Computed values

Compound	Space group	Method	Result
PdPt5P	P4/mmm	r²SCAN	ħω_p 5.21 eV; root-mean-square Fermi velocity 4.58 ×10⁵ m/s; electrical resistivity times electron MFP 9.56 ×10⁻¹⁶ Ω m²; minimum unscreened plasma frequency 4.30 eV; largest principal plasma frequency 5.61 eV; ρ × λ (best axis) 8.43 ×10⁻¹⁶ Ω m²
PdWV₂	Cmmm, #65	r²SCAN	ħω_p 4.18 eV; root-mean-square Fermi velocity 3.39 ×10⁵ m/s; electrical resistivity times electron MFP 10.9 ×10⁻¹⁶ Ω m²; minimum unscreened plasma frequency 2.97 eV; largest principal plasma frequency 5.00 eV; ρ × λ (best axis) 8.21 ×10⁻¹⁶ Ω m²
PdIrLa₄	P2₁/m, #11	r²SCAN	ħω_p 3.05 eV; root-mean-square Fermi velocity 3.22 ×10⁵ m/s; electrical resistivity times electron MFP 18.3 ×10⁻¹⁶ Ω m²; minimum unscreened plasma frequency 2.69 eV; largest principal plasma frequency 3.39 eV; ρ × λ (best axis) 15.0 ×10⁻¹⁶ Ω m²
RhNiCaAs₂	I-4m2, #119	r²SCAN	ħω_p 3.93 eV; root-mean-square Fermi velocity 3.76 ×10⁵ m/s; electrical resistivity times electron MFP 13.3 ×10⁻¹⁶ Ω m²; minimum unscreened plasma frequency 3.64 eV; largest principal plasma frequency 4.46 eV; ρ × λ (best axis) 13.1 ×10⁻¹⁶ Ω m²
D03 Fe₃Ge	-	r²SCAN	ħω_p 6.16 eV; root-mean-square Fermi velocity 5.01 ×10⁵ m/s; electrical resistivity times electron MFP 8.09 ×10⁻¹⁶ Ω m²; degree of transport spin polarisation 69 %
Cu₄HfSc	F-43m, #216	r²SCAN	ħω_p 4.36 eV; root-mean-square Fermi velocity 3.80 ×10⁵ m/s; electrical resistivity times electron MFP 10.3 ×10⁻¹⁶ Ω m²
Al₁₂Pd₆Sr	R-3m, #166	r²SCAN	ħω_p 2.09 eV; root-mean-square Fermi velocity 3.95 ×10⁵ m/s; electrical resistivity times electron MFP 49.6 ×10⁻¹⁶ Ω m²; minimum unscreened plasma frequency 1.96 eV; largest principal plasma frequency 2.32 eV; ρ × λ (best axis) 38.8 ×10⁻¹⁶ Ω m²
In₃RuMgLa	Pmma, #51	r²SCAN	ħω_p 3.81 eV; root-mean-square Fermi velocity 5.16 ×10⁵ m/s; electrical resistivity times electron MFP 18.5 ×10⁻¹⁶ Ω m²; minimum unscreened plasma frequency 3.24 eV; largest principal plasma frequency 4.32 eV; ρ × λ (best axis) 14.7 ×10⁻¹⁶ Ω m²
Ga₃ZnCa₄	Pmm2, #25	r²SCAN	ħω_p 3.60 eV; root-mean-square Fermi velocity 5.08 ×10⁵ m/s; electrical resistivity times electron MFP 21.2 ×10⁻¹⁶ Ω m²; minimum unscreened plasma frequency 1.62 eV; largest principal plasma frequency 5.32 eV; ρ × λ (best axis) 11.3 ×10⁻¹⁶ Ω m²
AlTaRu₂	P4/mmm, #123	r²SCAN	ħω_p 2.42 eV; root-mean-square Fermi velocity 6.26 ×10⁵ m/s; electrical resistivity times electron MFP 55.5 ×10⁻¹⁶ Ω m²; minimum unscreened plasma frequency 1.96 eV; largest principal plasma frequency 3.14 eV; ρ × λ (best axis) 35.3 ×10⁻¹⁶ Ω m²
Co₂Y₂B₂C	C2/m, #12	r²SCAN	ħω_p 3.03 eV; root-mean-square Fermi velocity 3.43 ×10⁵ m/s; electrical resistivity times electron MFP 19.4 ×10⁻¹⁶ Ω m²; minimum unscreened plasma frequency 2.31 eV; largest principal plasma frequency 3.63 eV; ρ × λ (best axis) 13.8 ×10⁻¹⁶ Ω m²
Sn₂AuLa₈	C2/m, #12	r²SCAN	ħω_p 1.95 eV; root-mean-square Fermi velocity 2.17 ×10⁵ m/s; electrical resistivity times electron MFP 30.2 ×10⁻¹⁶ Ω m²; minimum unscreened plasma frequency 1.54 eV; largest principal plasma frequency 2.19 eV; ρ × λ (best axis) 25.0 ×10⁻¹⁶ Ω m²
Ga₄NiSr	Cmcm, #63	r²SCAN	ħω_p 5.09 eV; root-mean-square Fermi velocity 7.38 ×10⁵ m/s; electrical resistivity times electron MFP 15.1 ×10⁻¹⁶ Ω m²; minimum unscreened plasma frequency 3.83 eV; largest principal plasma frequency 6.28 eV; ρ × λ (best axis) 10.1 ×10⁻¹⁶ Ω m²
IrAuZn	P4/nmm	r²SCAN	ħω_p 5.69 eV; root-mean-square Fermi velocity 5.44 ×10⁵ m/s; electrical resistivity times electron MFP 10.4 ×10⁻¹⁶ Ω m²; minimum unscreened plasma frequency 3.69 eV; largest principal plasma frequency 6.46 eV; ρ × λ (best axis) 8.31 ×10⁻¹⁶ Ω m²
Al₃RhGd₂	P6₃/mmc, #194	r²SCAN	ħω_p 2.25 eV; root-mean-square Fermi velocity 3.26 ×10⁵ m/s; electrical resistivity times electron MFP 35.1 ×10⁻¹⁶ Ω m²; minimum unscreened plasma frequency 1.78 eV; largest principal plasma frequency 2.97 eV; ρ × λ (best axis) 22.1 ×10⁻¹⁶ Ω m²
NbRhB3	Cmcm	r²SCAN	ħω_p 4.21 eV; root-mean-square Fermi velocity 5.28 ×10⁵ m/s; electrical resistivity times electron MFP 15.5 ×10⁻¹⁶ Ω m²; minimum unscreened plasma frequency 3.38 eV; largest principal plasma frequency 4.90 eV; ρ × λ (best axis) 11.7 ×10⁻¹⁶ Ω m²